Relaxed structures from a DFT study of Mg on B's site next to Si on B's site in BN (P63/mmc); at the measured lattice

They can include metastable forms, forms that only their symmetry keeps from distorting, and reference structures, such as a clean host or a free molecule. Many lattices were held, and may come from another functional. Learned potentials proposed many of the starting structures, and made any amorphous part.

A supercell with the defect (82 B, 1 Mg, 84 N and 1 Si atoms, charge +1, net moment 1 μB), relaxed in HSE06:
168
Lattice="-8.764 6.5056 -6.661 -8.764 6.5056 6.661 8.764 6.5056 -6.661" pbc="T T T"
N 0.151 11.451 -11.553
N -1.248 13.891 -11.566
Mg -1.418 12.244 -10.6
N -6.246 12.285 -8.352
N -1.241 12.285 -8.417
B -6.251 9.392 -8.342
B -3.751 9.388 -8.329
B -1.236 9.388 -8.312
B 1.274 9.394 -8.318
B 3.775 9.404 -8.321
N -4.995 10.116 -8.341
N -2.491 10.116 -8.312
N 0.017 10.118 -8.308
N 2.52 10.12 -8.33
B -2.513 11.55 -8.286
B -5.004 11.558 -8.336
B 0.036 11.553 -8.308
N -3.743 12.285 -8.318
B -6.247 13.731 -8.348
B -3.747 13.738 -8.31
B -1.238 13.76 -8.301
N -4.993 14.454 -8.335
N -2.491 14.457 -8.294
B -4.994 15.903 -8.335
N -6.245 16.622 -8.338
Si 5.068 5.772 -5.836
N 5.035 7.359 -5.295
B 2.463 5.771 -5.151
N 2.513 7.227 -5.123
B 3.754 7.996 -5.138
B 6.312 8.067 -5.092
N -8.731 9.452 -5.059
N -9.984 15.83 -5.088
B -8.732 16.543 -5.07
N -6.225 5.056 -5.037
N -3.739 5.056 -4.996
N -1.251 5.055 -4.975
N 1.232 5.052 -5.005
B -7.465 5.802 -5.042
B -4.981 5.785 -5.015
B -2.494 5.781 -4.987
B -0.009 5.781 -4.985
N -7.503 7.24 -5.033
N -4.993 7.228 -5.014
N -2.493 7.225 -4.991
N 0.006 7.225 -5.001
B -3.743 7.948 -4.998
B -1.244 7.947 -4.989
B 1.258 7.948 -5.032
B -8.77 8.008 -5.004
B -6.248 7.953 -5.026
N -6.237 9.399 -5.015
N -3.739 9.392 -4.989
N -1.244 9.392 -4.986
N 1.254 9.393 -4.996
N 3.751 9.426 -5.018
B -7.481 10.138 -5.031
B -4.989 10.114 -4.994
B -2.492 10.113 -4.981
B 0.005 10.113 -4.98
B 2.498 10.129 -4.985
B -9.989 10.166 -5.036
N -9.995 11.596 -4.999
N -7.478 11.575 -5.001
N -4.983 11.559 -4.979
N -2.492 11.559 -4.977
N 0.002 11.558 -4.972
B -8.734 12.285 -4.995
B -6.23 12.283 -4.988
B -3.739 12.283 -4.979
B -1.244 12.282 -4.964
N -8.73 13.716 -4.991
N -6.226 13.723 -4.985
N -3.738 13.728 -4.968
N -1.247 13.727 -4.966
B -9.992 14.408 -5.02
B -7.478 14.426 -5.003
B -4.985 14.452 -4.985
B -2.492 14.453 -4.968
N -7.469 15.864 -5.036
N -4.986 15.897 -4.999
B -6.231 16.617 -5.025
B -2.488 2.898 -1.657
B 0.013 2.89 -1.671
N -3.741 3.616 -1.671
N -1.239 3.613 -1.682
N 1.264 3.611 -1.686
B -6.239 5.06 -1.66
B -3.739 5.063 -1.68
B -1.238 5.06 -1.691
B 1.263 5.056 -1.692
N -4.993 5.785 -1.675
N -2.49 5.784 -1.691
N 0.014 5.781 -1.695
B -4.993 7.229 -1.676
B -2.488 7.228 -1.692
B 0.015 7.225 -1.697
N 1.267 7.948 -1.692
N -6.247 7.953 -1.668
N -3.742 7.954 -1.683
N -1.237 7.951 -1.698
B -11.256 9.404 -1.652
B -6.251 9.396 -1.661
B -1.231 9.392 -1.674
B 1.269 9.393 -1.682
N -12.506 10.119 -1.665
N -10.002 10.12 -1.657
N -7.498 10.121 -1.66
N 0.016 10.117 -1.669
B -15.009 11.563 -1.674
B -12.507 11.566 -1.673
B -10.004 11.567 -1.673
B -7.503 11.564 -1.664
B 0.019 11.561 -1.658
N -13.759 12.286 -1.674
N -11.254 12.288 -1.674
N -8.748 12.288 -1.677
B -13.761 13.73 -1.676
B -11.256 13.731 -1.674
B -8.749 13.732 -1.671
N -15.012 14.454 -1.676
N -12.507 14.454 -1.675
N -10 14.456 -1.668
N -7.494 14.455 -1.663
N -7.497 5.783 -1.642
B -7.495 7.232 -1.646
N -8.75 7.952 -1.627
B -8.752 9.403 -1.65
B -3.739 9.392 -1.64
N -4.993 10.124 -1.621
N -2.489 10.121 -1.629
N -6.241 12.288 -1.619
N -1.239 12.287 -1.62
B -6.247 13.737 -1.628
B -1.231 13.734 -1.61
N -4.99 14.456 -1.613
N -2.491 14.456 -1.603
B -5.025 11.548 -1.498
B -2.448 11.545 -1.481
B -3.738 13.775 -1.493
N -3.741 12.292 -1.168
N -2.391 11.394 1.236
N -5.111 11.497 1.3
B -2.486 10.019 1.426
N -3.772 9.348 1.512
B -5.036 10.067 1.497
N -2.496 2.986 1.589
B -3.758 3.656 1.629
B -3.762 7.92 1.628
N -6.267 5.062 1.696
N -3.76 5.085 1.67
B -7.515 5.777 1.701
B -5.016 5.784 1.689
B -2.496 5.786 1.668
N -7.52 7.218 1.705
N -5.019 7.218 1.682
N -2.498 7.216 1.659
B -8.764 7.945 1.701
B -6.271 7.933 1.691
N -11.258 9.391 1.689
N -8.767 9.389 1.695
N -6.279 9.371 1.657
B -12.503 10.118 1.672
B -10.012 10.116 1.692
B -7.522 10.109 1.67
N -7.499 5.78 4.996
B -7.499 7.226 4.998
N -8.752 7.948 5.005
